Relaxed structures from a DFT study of these cases:
- C on O's site with added H near the interface of amorphous Al2O3 on amorphous In3GaZn2O8
- C on O's site near the interface of amorphous Al2O3 on amorphous In3GaZn2O8

They can include metastable forms and reference structures, such as a clean host or a free molecule. Learned potentials proposed many of the starting structures, and made any amorphous part.

A periodic cell (Al52CGa10In30O157Zn20), relaxed in r2SCAN:
270
Lattice="11 0 0 0 11 0 0 0 26.1985" pbc="T T T"
O 0.33 10.068 0.207
O 7.55 9.462 0.27
In 8.246 3.477 0.409
O 5.548 7.152 0.636
In 2.562 3.698 0.679
Zn 6.925 0.235 0.782
Zn 3.597 0.319 0.756
O 9.254 5.133 0.989
Ga 5.74 5.256 1.051
In 3.459 7.421 1.073
O 1.313 7.723 1.145
In 9.412 9.102 1.103
O 5.982 3.159 1.167
O 3.869 5.179 1.433
In 0.105 6.003 1.391
O 9.172 2.19 1.722
Zn 0.052 2.295 1.657
O 3.288 9.653 1.716
O 3.322 1.98 1.943
Zn 1.349 9.731 1.952
O 1.062 3.854 2.276
O 5.906 0.076 2.435
O 9.477 7.441 2.382
O 8.923 10.48 2.643
O 0.879 0.71 2.667
O 6.58 5.601 2.741
Zn 8.518 5.648 2.71
In 5.355 2.085 2.825
O 3.978 7.231 3.116
Zn 4.183 5.17 3.442
Ga 2.39 1.457 3.508
In 4.366 9.41 3.505
Zn 8.919 2.666 3.554
O 0.611 6.408 3.561
O 0.291 9.347 3.628
Ga 10.34 10.991 3.71
O 7.191 1.931 3.956
O 9.504 4.451 4.02
Ga 10.269 7.656 4.075
Zn 2.347 7.051 4.213
O 6.217 8.905 4.245
In 7.342 10.673 4.155
O 3.684 0.331 4.264
O 4.769 3.512 4.256
In 0.706 4.337 4.316
In 6.537 6.852 4.533
O 10.1 1.516 4.693
O 2.668 5.228 4.821
O 1.846 2.495 4.934
O 8.634 7.091 4.995
O 3.007 8.644 5.137
Zn 1.262 9.412 5.338
O 9.07 10.169 5.526
In 6.416 2.815 5.681
O 6.976 4.913 5.664
O 10.978 7.974 5.852
Zn 4.489 0.365 6.024
O 6.579 0.464 6.065
In 3.263 3.802 6.148
In 9.043 4.932 6.074
O 5.151 6.724 6.077
O 0.178 4.686 6.354
In 9.241 1.017 6.589
Zn 1.264 1.519 6.586
O 4.592 2.23 6.595
O 8.236 2.915 6.844
In 9.063 8.371 6.803
O 1.355 10.58 6.814
Zn 0.493 6.449 7.036
In 3.943 8.066 6.968
Zn 5.939 5.42 7.263
O 4.507 10.07 7.471
O 9.485 6.371 7.64
O 10.758 1.749 7.745
O 2.201 2.788 7.774
O 1.875 7.641 7.818
O 7.292 8.635 7.807
O 4.261 4.618 7.964
In 6.636 10.682 8.054
Ga 1.056 9.407 8.163
O 8.521 0.503 8.553
In 4.055 2.408 8.667
O 10.317 9.075 8.698
O 6.048 1.689 8.922
In 7.774 2.823 8.941
O 6.866 4.918 8.921
In 0.404 3.202 9.018
O 4.572 7.673 9.014
Zn 8.729 5.612 9.241
In 4.18 9.773 9.605
O 9.454 3.874 9.728
In 6.674 7.915 9.678
O 2.046 9.511 9.72
Zn 2.171 7.421 9.777
In 4.693 5.298 9.949
O 3.801 0.76 10.005
O 6.218 9.927 10.082
O 1.641 4.266 10.249
Ga 10.128 8.18 10.326
In 9.432 0.366 10.42
O 8.558 7.193 10.42
O 4.344 3.316 10.609
O 0.077 1.724 10.713
O 0.487 7.084 10.761
Zn 5.644 1.584 10.876
O 7.928 1.788 10.946
Zn 2.267 0.002 11.057
O 3.167 6.427 11.07
O 5.991 6.482 11.158
Ga 2.595 3.046 11.389
O 9.871 9.627 11.532
C 1.266 1.536 11.607
In 9.141 3.116 11.959
In 1.288 5.552 11.984
O 3.642 9.611 11.966
Zn 7.799 6.479 12.175
In 4.484 7.483 12.31
O 10.689 4.248 12.553
O 5.237 1.229 12.703
O 7.856 4.642 12.711
O 2.749 4.219 12.797
O 6.149 8.597 12.787
Zn 5.456 10.361 12.825
O 9.82 1.448 13.314
Ga 9.881 9.03 13.319
Ga 0.692 1.46 13.451
O 8.648 7.655 13.494
In 2.388 9.415 13.648
O 0.547 8.379 13.799
O 3.354 7.537 14.006
Ga 5.804 2.03 14.226
O 5.5 3.886 14.238
O 0.925 5.686 14.213
Al 7.274 4.251 14.307
Al 10.932 4.261 14.281
Zn 3.673 4.474 14.374
O 1.36 0.044 14.475
O 7.585 2.499 14.535
In 7.1 8.595 14.63
O 0.87 2.841 14.7
O 6.318 10.552 14.697
O 9.36 9.974 14.847
Al 0.671 7.143 15.076
In 9.059 1.149 15.243
O 9.504 4.468 15.317
O 7.222 5.692 15.411
O 3.016 9.425 15.706
O 3.975 5.812 15.906
O 10.115 7.302 15.934
Al 3.593 7.678 15.87
O 5.174 1.601 15.96
O 5.567 7.717 15.95
Al 8.9 5.997 16.051
O 2.959 3.564 16.241
Al 1.782 10.593 16.208
Al 6.096 0.114 16.334
O 1.876 6.977 16.314
Al 5.683 5.898 16.431
Al 9.697 9.028 16.354
Al 1.181 2.656 16.465
O 8.005 8.527 16.65
O 10.357 2.079 16.707
Al 2.317 5.239 16.693
O 7.787 0.432 16.818
O 2.035 1.181 16.867
O 0.259 9.781 16.901
Al 4.474 2.914 16.961
O 0.637 4.346 17.016
O 5.663 4.226 17.242
Al 9.733 3.665 17.288
O 5.439 9.888 17.41
Al 6.46 8.313 17.514
O 8.83 5.246 17.653
O 7.987 2.942 17.786
O 3.829 7.797 17.882
O 6.544 6.458 17.985
Al 7.198 4.492 18.139
O 2.552 10.312 18.225
Al 7.872 1.299 18.354
O 2.515 5.332 18.448
Al 4.034 9.451 18.369
O 4.151 2.09 18.464
Al 0.801 9.676 18.648
Al 2.499 1.178 18.712
O 1.395 2.614 18.808
Al 2.652 7.001 18.938
O 10.162 3.549 19.129
Al 1.057 4.409 19.07
O 6.417 0.675 19.163
O 1.284 8.063 19.158
O 10.096 9.148 19.227
O 6.763 8.6 19.262
O 9.274 0.949 19.374
O 0.007 5.816 19.425
Al 10.835 1.913 19.515
O 0.727 0.251 19.551
Al 7.159 6.868 19.709
O 7.427 4.795 19.887
Al 9.387 5.093 19.894
Al 10.616 7.496 19.896
Al 5.021 1.616 19.974
O 8.874 6.869 20.034
O 4.477 9.425 20.152
Al 9.437 10.406 20.247
Al 6.328 10.063 20.292
O 3.296 0.946 20.411
O 3.369 6.836 20.544
O 1.781 4.359 20.9
O 5.876 6.457 20.89
O 5.859 2.897 20.972
O 7.928 10.26 21.061
O 0.385 1.947 21.267
Al 6.088 4.698 21.327
Al 4.766 7.829 21.291
O 5.52 0.432 21.386
Al 0.905 0.234 21.454
Al 3.745 10.55 21.483
O 9.791 4.68 21.591
Al 2.89 5.543 21.637
O 0.101 7.483 21.612
O 2.038 9.87 21.55
O 10.368 10.431 21.728
O 6.105 8.852 21.976
Al 1.322 3.134 22.085
O 4.308 4.626 22.215
Al 6.462 1.739 22.298
Al 1.654 8.191 22.385
Al 0.054 5.789 22.496
O 3.573 8.287 22.595
Al 7.511 9.609 22.647
O 8.13 2.319 22.675
O 7.139 4.883 22.834
O 1.823 6.336 22.8
O 2.719 2.453 23.007
Al 8.792 4.135 22.962
O 0.575 4.067 23.335
O 3.94 10.94 23.298
O 0.977 0.457 23.429
Al 10.391 10.004 23.419
Al 4.096 3.442 23.523
O 8.921 8.908 23.464
O 6.989 0.106 23.565
O 5.545 2.427 23.689
O 9.751 5.903 23.741
Al 2.612 0.895 23.88
O 0.699 8.836 23.859
O 4.947 6.426 24.126
Al 8.507 1.517 24.239
Al 4.097 7.906 24.214
Al 6.502 5.758 24.254
Al 5.374 10.798 24.341
Al 9.188 7.389 24.416
O 9.786 0.32 24.556
O 9.303 3.362 24.593
O 5.342 9.097 24.83
O 7.502 7.111 24.859
Al 0.037 3.828 24.977
Al 0.49 0.598 25.342
O 3.966 3.381 25.312
O 2.766 8.045 25.339
O 2.315 0.631 25.557
O 7.428 1.776 25.642
Al 5.653 2.589 25.595
O 6.554 4.585 25.586
Al 0.974 8.412 25.618
O 5.16 0.759 25.825
O 10.221 7.77 25.79
Al 6.508 8.212 25.844
O 0.398 2.305 25.876
O 1.013 4.92 25.977

A periodic cell (Al52CGa10In30O157Zn20, charge +4), relaxed in r2SCAN:
270
Lattice="11 0 0 0 11 0 0 0 26.1985" pbc="T T T"
O 0.373 10.163 0.207
In 8.322 3.516 0.342
O 7.538 9.478 0.314
In 2.544 3.788 0.563
O 5.601 7.157 0.643
Zn 3.564 0.387 0.743
Zn 6.829 0.208 0.813
Ga 5.782 5.271 1.037
O 6.02 3.213 1.145
O 9.283 5.182 1.063
In 3.506 7.449 1.067
In 9.416 9.19 1.139
O 1.37 7.801 1.197
O 3.892 5.218 1.392
In 0.111 6.128 1.397
Zn 0.041 2.538 1.55
O 3.306 9.72 1.718
O 9.193 2.277 1.766
O 3.356 2.065 1.922
Zn 1.362 9.772 1.917
O 1.096 4.024 2.268
O 5.817 0.118 2.525
O 0.839 0.879 2.545
O 9.523 7.554 2.479
Zn 8.525 5.783 2.731
O 8.912 10.546 2.697
In 5.397 2.18 2.771
O 6.589 5.613 2.776
O 3.984 7.278 3.146
Ga 2.324 1.626 3.396
Zn 4.1 5.194 3.355
In 4.423 9.468 3.457
Ga 10.399 0.17 3.56
Zn 8.96 2.706 3.599
O 0.331 9.505 3.675
O 0.597 6.565 3.755
O 7.223 1.958 3.935
O 9.536 4.493 4.094
O 4.71 3.537 4.219
Ga 10.278 7.844 4.192
O 6.236 8.918 4.216
In 7.33 10.705 4.188
O 3.241 0.248 4.343
In 0.688 4.472 4.299
Zn 2.369 7.186 4.3
In 6.421 6.872 4.524
O 10.128 1.485 4.806
O 1.778 2.634 4.847
O 2.649 5.331 4.812
O 8.57 7.106 5.019
Zn 1.712 9.952 4.99
O 3.134 8.711 5.237
In 6.402 2.781 5.633
O 6.845 4.882 5.692
O 8.76 10.169 5.746
O 6.259 0.465 5.949
Zn 4.272 0.465 5.982
In 3.289 3.855 6.003
In 8.913 4.976 6.047
O 10.863 8.135 6.051
O 5.253 6.928 6.292
Zn 1.195 1.584 6.433
O 4.564 2.324 6.584
O 0.083 4.63 6.585
O 1.046 10.669 6.604
In 9.36 0.908 6.708
O 8.264 2.833 6.794
In 8.751 8.344 6.849
Zn 0.355 6.483 6.98
In 3.95 8.241 7.129
Zn 5.856 5.422 7.279
O 2.132 2.919 7.561
O 9.254 6.356 7.622
Ga 0.718 9.158 7.633
O 1.854 7.557 7.742
O 4.252 10.362 7.677
O 6.973 8.766 7.929
O 10.876 1.61 8.023
O 4.132 4.709 7.996
In 6.395 10.799 7.957
In 0.347 3.609 8.527
O 10.054 9.008 8.54
O 8.307 0.598 8.569
In 3.95 2.54 8.587
In 7.646 2.758 8.814
O 6.732 4.747 8.934
O 5.793 1.63 9.019
Zn 8.472 5.646 9.218
O 4.253 8.149 9.3
O 1.541 9.722 9.301
Zn 0.79 0.538 9.424
O 9.437 3.917 9.553
Zn 2.139 7.496 9.687
In 3.527 10.2 9.743
In 6.46 8.162 9.833
O 2.858 1.222 9.914
In 4.671 5.267 9.934
Ga 10.002 8.159 10.178
O 1.519 3.866 10.301
O 8.382 7.221 10.373
O 0.381 7.002 10.515
O 6.498 10.177 10.456
In 8.442 0.051 10.593
O 4.341 3.351 10.648
O 7.674 2.047 10.908
O 3.001 6.239 11.028
Zn 5.724 2.022 11.056
O 5.855 6.528 11.055
Ga 2.654 2.669 11.198
C 0.171 1.072 11.26
O 9.658 9.516 11.455
In 9.018 3.41 11.62
In 1.105 5.429 11.715
O 10.022 1.151 11.792
O 3.614 9.552 11.796
O 1.189 1.385 12.003
Zn 7.671 6.635 12.189
In 4.331 7.462 12.189
Zn 5.558 10.286 12.348
O 10.755 3.931 12.442
O 7.793 4.756 12.578
O 5.3 1.111 12.657
O 6.068 8.501 12.754
O 2.836 3.042 13.055
Ga 9.869 9.017 13.252
O 8.58 7.728 13.527
O 0.58 8.414 13.648
In 2.466 9.432 13.578
Ga 1.699 1.794 13.81
O 0.912 5.609 13.893
O 3.292 7.505 13.911
Ga 6.067 1.728 14.221
O 5.745 3.616 14.154
Al 7.496 4.191 14.248
Al 10.865 4.213 14.171
O 7.922 2.325 14.283
Zn 3.916 4.1 14.397
O 1.682 0.124 14.456
In 6.987 8.645 14.602
O 6.478 10.696 14.717
O 0.58 2.747 14.837
Al 0.736 7.078 14.84
O 9.533 10.1 14.778
O 9.337 4.568 14.914
O 7.177 5.668 15.311
In 9.143 1.1 15.465
O 3.063 9.337 15.645
O 10.178 7.269 15.733
O 4.021 5.711 15.756
Al 3.604 7.597 15.796
Al 8.878 6.021 15.885
O 5.57 7.692 15.917
O 5.294 1.593 15.997
O 1.886 6.858 16.12
O 2.961 3.487 16.19
Al 9.786 8.982 16.231
Al 1.916 10.521 16.262
Al 6.167 0.103 16.422
Al 5.706 5.865 16.367
O 8.068 8.51 16.534
Al 2.322 5.182 16.626
Al 1.109 2.641 16.665
O 7.846 0.397 16.942
O 2.01 1.153 16.852
O 10.319 2.072 16.906
O 0.564 4.364 16.941
O 0.312 9.746 16.854
Al 4.514 2.876 16.979
O 5.671 4.218 17.232
O 5.481 9.818 17.377
Al 9.728 3.666 17.493
O 8.835 5.215 17.46
Al 6.547 8.277 17.481
O 3.808 7.731 17.808
O 7.99 2.938 17.866
O 6.599 6.442 17.939
Al 7.218 4.528 18.112
O 2.599 10.261 18.144
Al 4.075 9.373 18.341
O 2.5 5.31 18.38
Al 7.875 1.301 18.465
O 4.128 2.059 18.464
Al 0.812 9.652 18.627
Al 2.489 1.128 18.72
O 1.375 2.636 18.701
Al 2.673 6.966 18.92
Al 1.104 4.426 19.149
O 1.303 8.03 19.117
O 6.396 0.634 19.171
O 6.823 8.584 19.228
O 10.169 3.566 19.253
O 10.142 9.157 19.252
O 0.807 0.269 19.49
O 9.293 0.946 19.451
Al 10.848 1.894 19.527
O 0.024 5.795 19.502
Al 7.199 6.859 19.7
O 7.49 4.811 19.868
Al 10.654 7.5 19.922
Al 5.001 1.573 19.973
Al 9.409 5.112 20.059
O 8.91 6.879 20.053
O 4.506 9.383 20.125
Al 6.347 10.013 20.31
Al 9.445 10.38 20.284
O 3.303 0.89 20.408
O 3.411 6.807 20.508
O 5.88 2.877 20.931
O 1.864 4.323 20.869
O 5.904 6.437 20.856
O 7.94 10.242 21.091
O 0.456 1.951 21.237
Al 6.089 4.689 21.308
Al 4.795 7.799 21.277
Al 0.95 0.235 21.448
O 5.522 0.396 21.409
O 2.044 9.848 21.535
Al 3.759 10.485 21.508
Al 2.943 5.532 21.624
O 0.137 7.479 21.636
O 10.409 10.447 21.73
O 9.753 4.73 21.753
O 6.146 8.811 21.947
Al 1.39 3.123 22.087
O 4.356 4.612 22.196
Al 6.429 1.732 22.256
Al 1.686 8.195 22.397
Al 0.141 5.816 22.572
O 3.622 8.324 22.57
O 8.12 2.188 22.694
Al 7.552 9.53 22.662
O 7.145 4.825 22.811
O 1.919 6.36 22.779
Al 8.701 3.917 22.925
O 2.784 2.432 22.972
O 0.694 4.11 23.302
O 3.94 10.918 23.33
O 0.991 0.469 23.429
Al 10.464 10.031 23.432
Al 4.136 3.435 23.508
O 8.996 8.902 23.479
O 7.024 0.014 23.633
O 5.573 2.393 23.681
Al 2.625 0.909 23.883
O 0.744 8.842 23.88
O 10.151 6 24.02
O 5.016 6.45 24.085
Al 8.347 1.249 24.233
Al 6.562 5.759 24.229
Al 4.128 7.906 24.199
Al 5.37 10.778 24.369
Al 9.306 7.422 24.489
O 9.8 0.321 24.573
O 9.278 3.553 24.575
O 7.589 7.104 24.842
O 5.377 9.079 24.833
Al 10.971 4.157 24.894
Al 0.473 0.748 25.349
O 4.016 3.417 25.288
O 2.808 8.069 25.348
O 2.3 0.793 25.571
Al 5.692 2.619 25.585
O 6.593 4.597 25.568
Al 1.018 8.478 25.641
O 7.445 1.773 25.666
O 5.173 0.767 25.846
O 0.37 2.503 25.805
Al 6.56 8.197 25.828
O 10.252 7.869 25.907
O 1.052 5.083 25.978

A periodic cell (Al52CGa10In30O157Zn20, charge +2), relaxed in r2SCAN:
270
Lattice="11 0 0 0 11 0 0 0 26.1985" pbc="T T T"
O 0.341 10.064 0.218
O 7.535 9.463 0.266
In 8.25 3.512 0.375
In 2.547 3.719 0.629
O 5.545 7.145 0.633
Zn 6.925 0.224 0.82
Zn 3.602 0.323 0.779
O 9.269 5.144 1.033
Ga 5.723 5.249 1.028
O 5.963 3.184 1.148
In 3.48 7.449 1.118
In 9.401 9.12 1.08
O 1.331 7.724 1.195
O 3.845 5.198 1.412
In 0.116 6.017 1.435
Zn 0.035 2.446 1.625
O 9.168 2.255 1.731
O 3.263 9.668 1.76
O 3.275 2.024 1.927
Zn 1.325 9.728 1.958
O 1.043 3.977 2.31
O 5.816 0.135 2.437
O 9.44 7.492 2.405
O 0.824 0.796 2.566
O 8.829 10.544 2.566
O 6.549 5.588 2.721
Zn 8.467 5.74 2.683
In 5.314 2.133 2.781
O 3.955 7.224 3.193
Zn 4.04 5.159 3.392
Ga 10.289 0.123 3.513
Ga 2.293 1.544 3.467
Zn 8.848 2.782 3.522
O 0.198 9.451 3.618
In 4.264 9.486 3.584
O 0.535 6.491 3.678
O 7.158 1.99 3.954
O 9.46 4.53 4.089
Ga 10.165 7.747 4.113
O 6.152 8.93 4.11
In 7.238 10.703 4.118
O 4.622 3.497 4.22
O 3.452 0.361 4.325
Zn 2.299 7.111 4.278
In 0.62 4.409 4.369
In 6.365 6.903 4.445
O 10.063 1.567 4.614
O 2.59 5.275 4.845
O 1.709 2.551 4.912
O 8.498 7.164 5.001
O 2.936 8.71 5.205
Zn 1.18 9.498 5.301
O 8.831 10.236 5.55
In 6.279 2.889 5.607
O 6.757 5 5.575
O 6.216 0.45 5.921
O 10.835 8.107 5.894
In 8.834 5.08 6.043
Zn 4.209 0.545 6.09
In 3.202 3.803 6.08
O 5.231 7.046 6.21
In 9.086 1.168 6.401
Zn 1.145 1.491 6.562
O 0.089 4.718 6.557
O 4.57 2.386 6.717
O 8.098 3.062 6.754
In 8.843 8.475 6.825
O 1.198 10.6 6.842
Zn 0.316 6.583 7.038
In 3.877 8.233 7.089
Zn 5.816 5.538 7.205
O 2.144 2.769 7.623
O 9.284 6.454 7.602
O 4.178 10.294 7.696
O 10.592 1.835 7.754
O 1.835 7.662 7.803
In 6.321 10.814 7.945
O 4.106 4.823 7.962
O 7.163 8.869 8.018
Ga 0.93 9.338 8.109
O 8.189 0.709 8.234
In 0.369 3.676 8.54
O 10.207 8.973 8.651
In 3.876 2.772 8.81
In 7.538 2.925 8.838
O 6.776 4.972 8.833
O 5.76 1.693 8.991
Zn 8.61 5.662 9.24
O 4.483 7.903 9.189
In 9.778 0.726 9.523
O 9.416 3.892 9.585
Zn 2.105 7.32 9.754
O 1.767 9.454 9.798
In 4.758 5.524 9.873
In 6.607 8.256 9.922
In 3.813 9.925 9.857
O 1.792 3.989 9.983
O 2.976 1.036 10.152
Ga 10.165 8.002 10.279
O 5.877 10.259 10.252
O 8.475 7.262 10.409
O 0.394 6.668 10.453
O 4.765 3.556 10.586
O 8.034 1.798 10.696
Zn 6.228 1.156 10.837
Zn 0.546 10.619 10.851
O 3.16 6.404 11.089
O 6.026 6.586 11.171
C 2.666 1.496 11.301
O 10.302 9.312 11.605
In 1.475 5.131 11.705
In 9.172 3.052 11.815
O 1.667 0.941 11.915
Ga 3.936 2.867 12.04
O 3.675 9.585 12.038
Zn 7.84 6.442 12.14
In 4.524 7.48 12.34
O 10.966 3.766 12.37
O 5.229 1.428 12.608
O 7.943 4.577 12.55
O 6.216 8.689 12.731
O 3.02 4.124 12.926
Zn 5.353 10.401 12.857
O 9.984 1.34 13.254
Ga 9.973 8.854 13.336
O 8.652 7.572 13.507
Ga 0.759 1.394 13.608
In 2.455 9.323 13.708
O 0.883 5.634 13.899
O 0.649 8.344 13.899
O 5.655 3.839 14.129
Al 10.99 4.17 14.088
O 3.473 7.455 14.052
Al 7.509 4.212 14.225
Ga 5.939 1.992 14.28
O 7.724 2.411 14.407
Zn 3.886 4.609 14.488
O 1.487 10.996 14.514
In 7.153 8.637 14.598
O 6.29 10.661 14.627
O 1.009 2.844 14.675
O 9.412 9.896 14.801
O 9.448 4.483 14.888
Al 0.736 6.968 14.976
In 9.125 1.053 15.207
O 7.267 5.655 15.326
O 3.09 9.357 15.736
Al 8.973 5.894 15.889
O 10.184 7.201 15.861
Al 3.67 7.617 15.915
O 5.662 7.709 15.942
O 5.222 1.612 15.974
O 4.096 5.781 16.008
O 1.932 6.826 16.214
Al 6.108 0.103 16.339
O 3.019 3.541 16.291
Al 9.797 8.932 16.304
Al 1.869 10.525 16.282
Al 5.825 5.881 16.43
Al 1.244 2.637 16.467
O 10.401 2.063 16.622
O 8.083 8.55 16.612
O 7.805 0.408 16.778
Al 2.356 5.168 16.757
O 2.066 1.149 16.884
O 0.312 9.722 16.912
Al 4.537 2.907 17.01
O 0.644 4.298 16.988
O 5.771 4.185 17.231
Al 9.806 3.547 17.423
O 5.482 9.848 17.39
O 8.896 5.11 17.466
Al 6.568 8.302 17.5
O 8.067 2.851 17.844
O 3.852 7.746 17.882
O 6.669 6.438 17.962
Al 7.302 4.424 18.121
O 2.599 10.259 18.204
Al 7.916 1.203 18.363
Al 4.091 9.401 18.376
O 4.196 2.055 18.485
O 2.535 5.292 18.495
Al 2.535 1.137 18.737
Al 0.837 9.623 18.672
O 1.426 2.582 18.829
Al 2.712 6.959 18.984
O 6.455 0.603 19.166
O 10.203 3.489 19.208
Al 1.113 4.363 19.167
O 1.329 8.002 19.158
O 6.831 8.573 19.254
O 10.155 9.096 19.267
O 9.338 0.868 19.364
O 0.031 5.75 19.456
O 0.804 0.212 19.565
Al 10.888 1.846 19.57
Al 7.218 6.834 19.698
O 7.515 4.752 19.867
Al 10.668 7.443 19.92
Al 5.066 1.559 19.986
Al 9.431 5.047 19.998
O 8.926 6.822 20.05
O 4.526 9.37 20.156
Al 6.372 10.008 20.317
Al 9.472 10.342 20.277
O 3.349 0.883 20.414
O 3.422 6.79 20.579
O 1.825 4.32 20.94
O 5.928 6.409 20.865
O 5.91 2.855 20.966
O 7.965 10.23 21.09
O 0.429 1.901 21.3
Al 6.124 4.656 21.323
Al 4.821 7.776 21.323
O 5.564 0.384 21.403
Al 0.948 0.188 21.483
Al 3.782 10.487 21.504
O 0.157 7.425 21.632
O 2.07 9.824 21.56
O 9.83 4.637 21.669
Al 2.936 5.508 21.68
O 10.409 10.394 21.748
O 6.162 8.802 21.98
Al 1.359 3.091 22.123
O 4.358 4.58 22.216
Al 6.489 1.702 22.301
Al 1.693 8.158 22.412
Al 0.11 5.761 22.564
O 3.617 8.283 22.604
O 8.156 2.267 22.697
Al 7.553 9.571 22.675
O 7.175 4.849 22.829
O 1.886 6.312 22.844
O 2.757 2.402 23.012
Al 8.791 4.045 22.979
O 3.969 10.91 23.313
O 0.64 4.049 23.361
Al 10.441 9.991 23.449
O 1.001 0.413 23.452
Al 4.13 3.398 23.52
O 8.969 8.89 23.492
O 7.032 0.073 23.602
O 5.575 2.383 23.694
O 9.844 5.891 23.823
Al 2.638 0.854 23.899
O 0.73 8.799 23.881
O 4.986 6.424 24.088
Al 6.536 5.752 24.235
Al 4.114 7.888 24.232
Al 8.479 1.429 24.262
Al 9.232 7.374 24.448
Al 5.397 10.78 24.363
O 9.813 0.305 24.587
O 9.314 3.358 24.61
O 5.357 9.079 24.834
O 7.533 7.1 24.863
Al 0.033 3.872 24.979
O 3.99 3.376 25.302
Al 0.507 0.613 25.375
O 2.79 8.032 25.372
O 2.327 0.629 25.579
Al 5.661 2.564 25.595
O 6.576 4.591 25.575
Al 0.997 8.397 25.643
O 7.435 1.766 25.672
O 5.164 0.746 25.84
O 10.243 7.765 25.835
Al 6.52 8.194 25.842
O 0.434 2.342 25.876
O 1.008 4.953 25.988
